According to HSE06, LuN2 (Fm-3m) has a heat of formation of 0.71 eV/atom.